{"formula": "amorphous InGaZnO4 of low density (5.53 g/cm³)", "case": "Zn atom (bonded to 4 O; 3.84 Å from the defect) at an O vacancy holding one H (charge +1; as H on metal; the missing O was bonded to 2 In and 1 Ga; nearest metals In at 2.1 Å, In at 2.2 Å, Ga at 2.9 Å, Zn at 3.8 Å and Zn at 4.1 Å)", "xc": "LAK on r2SCAN geometries", "remark": "such values missed their lab check; a learned potential made the glass", "⁶⁷Zn quadrupole coupling C_Q (eQV_zz/h) [MHz]": -8.5}